Simulation summary

formula & symmetry & method & band gap E$_{g}$ including spin-orbit coupling (r2SCAN) [eV] \\
\hline
C$_{14}$H$_{15}$BrN$_{2}$O$_{4}$ & P2$_{1}$, No. 4 & r2SCAN + spin-orbit coupling & 4.21 \\